DFT results

1. Y2InSbO7 (Imma): r2SCAN meta-GGA static dielectric constant 19.4
2. Sr2CuCrO3S (P4/nmm), at 300 K: r2SCAN meta-GGA median free path (heat carriers) 7.1 nm, median speed (heat carriers) 2.5 km/s, median lifetime (heat carriers) 3.3 ps